Computed values

- LiRhSe2 (space group P-3m1), neutral Rh interstitial, 36-atom cell: DFT-r2SCAN calculated HOMO-LUMO gap 0.000 eV
- orthorhombic Ba4AgAuO6 (space group Cmcm), P_O (site 3 of 3), 1 in 12: DFT-HSE06 calculated HOMO-LUMO gap 0.000 eV
- cubic K2NiPbN6O12 (space group Fm-3), V_O^{×}, 44-atom cell: DFT-PBEsol calculated HOMO-LUMO gap 0.219 eV
- 21R-silicon carbide, Pd_Si (site 7 of 7), 14.3% Pd: DFT-PBEsol calculated HOMO-LUMO gap 0.000 eV
- Pb4Se3Te (space group I4/mmm), neutral Se vacancy (site 2 of 2), 32-atom cell: DFT-HSE06 calculated HOMO-LUMO gap 0.000 eV
- β′-molybdic oxide, P_Mo (4-fold site), 1 in 8: DFT-HSE06 calculated HOMO-LUMO gap 1.726 eV, net spin magnetic moment per cell 1 μB, largest local magnetic moment (spin contribution) 0.581 μB
- orthorhombic Ga4As3Sb (space group C222_1), S_As (site 1 of 2), 1 in 12: HLE17 calculated HOMO-LUMO gap 0.000 eV
- In3GaAs2Sb2 (space group Pmm2): DFT-HSE06 calculated HOMO-LUMO gap 0.064 eV
- triclinic thallium tin trichloride (TlSnCl3) (space group P-1), Ga_Sn, 1 in 6: DFT-HSE06 calculated HOMO-LUMO gap 1.378 eV, net spin magnetic moment per cell 1 μB, largest local magnetic moment (spin contribution) 0.330 μB
- monoclinic Y2SiMoO8 (space group C2), Mo_i^{×}, 24-atom cell: DFT-HSE06 calculated HOMO-LUMO gap 1.539 eV, net spin magnetic moment per cell 2 μB, largest local magnetic moment (spin contribution) 1.078 μB
- trigonal CaCuBi (space group P31m): DFT-r2SCAN calculated HOMO-LUMO gap 0.000 eV
- monoclinic Na2TlInS4 (space group P2/m), Hg_Tl, 1 in 4: DD-r2SCANH calculated HOMO-LUMO gap 0.744 eV, net spin magnetic moment per cell 1 μB, largest local magnetic moment (spin contribution) 0.184 μB
- β-tungsten disilicide, Bi_Si, 1 in 18: r2SCAN+rVV10 calculated HOMO-LUMO gap 0.000 eV
- trigonal Hg4SSe3 (space group P3m1), As_S, 1 in 4: DFT-r2SCAN calculated HOMO-LUMO gap 0.000 eV
- trigonal In3GaSe2S2 (space group P3m1), V_In^{×} (site 5 of 6), 48-atom cell: HSE06+D3(BJ) calculated HOMO-LUMO gap 0.000 eV
- monoclinic AgTl2CrCl6 (space group C2/m), Mg_Tl, 1 in 8: DFT-HSE06 calculated HOMO-LUMO gap 1.787 eV, net spin magnetic moment per cell 13 μB, largest local magnetic moment (spin contribution) 3.592 μB
- hexagonal Na2AuSn3 (space group P6_3/mmc), In_Na (6-fold site), 1 in 8: DFT-HSE06 calculated HOMO-LUMO gap 0.000 eV
- In2Ga2PSb3 (space group P3m1), neutral Ga vacancy (next to 1 P and 3 Sb), 32-atom cell: MS0 calculated HOMO-LUMO gap 0.000 eV
- CdSe (space group Fm-3m), Lu substituting for Cd, 1 in 16: DFT-r2SCAN calculated HOMO-LUMO gap 0.000 eV
- monoclinic MgSc6HfN8 (space group C2/m): DFT-PBEsol calculated HOMO-LUMO gap 0.182 eV
- monoclinic Y2CrMnO6 (space group P2_1/c): vdW-DF2 (remark: not the ground state) calculated HOMO-LUMO gap 0.249 eV
- α-PbO2-type germanium oxide, Na_Ge, 1 in 16: RS-DDH calculated HOMO-LUMO gap 2.190 eV, net spin magnetic moment per cell 3 μB, largest local magnetic moment (spin contribution) 0.677 μB
- monoclinic In3Al4As4Sb3 (space group Cm), Ge_Al (site 4 of 4), 1 in 12: DFT-PBEsol calculated HOMO-LUMO gap 0.000 eV
- KTaO3 (space group C2/m), Zr substituting for Ta, 1 in 6: SOGGA11-X calculated HOMO-LUMO gap 4.942 eV, net spin magnetic moment per cell 1 μB, largest local magnetic moment (spin contribution) 0.515 μB
- monoclinic gadolinium niobate (GdNbO4) (space group C2/c), N_O (3-fold site), 1 in 16: r2SCAN50 calculated HOMO-LUMO gap 5.776 eV, largest local magnetic moment (spin contribution) 6.978 μB
- MgPt3O8 (space group R-3m), neutral Cu interstitial, 48-atom cell: HSE06+D3(BJ) calculated HOMO-LUMO gap 0.000 eV, net spin magnetic moment per cell 1 μB, largest local magnetic moment (spin contribution) 0.598 μB
- orthorhombic Pb8Se3Te5 (space group Pmm2), V_Se^{×} (site 3 of 3), 32-atom cell: DFT-HSE06 (remark: doubtful) calculated HOMO-LUMO gap 0.488 eV
- monoclinic GaB5P6 (space group Cm), B_P^{×} (site 3 of 6), 24-atom cell: DFT (LDA) calculated HOMO-LUMO gap 0.000 eV
- monoclinic InGa5P6 (space group Pm), Ga_P^{×} (site 1 of 6), 24-atom cell: vdW-DF-C09 calculated HOMO-LUMO gap 0.000 eV
- orthorhombic Ca3VN3 (space group Cmcm), Pb_V, 1 in 4: DFT (LDA) calculated HOMO-LUMO gap 0.000 eV
- PdSe2 (space group Pbca), Ir substituting for Pd, 1 in 8: DFT-HSE06 calculated HOMO-LUMO gap 0.000 eV
- PtPd12Sn3 (space group P4/mmm), Cu substituting for Pd (site 2 of 5), 1 in 24: DFT-HSE06 calculated HOMO-LUMO gap 0.000 eV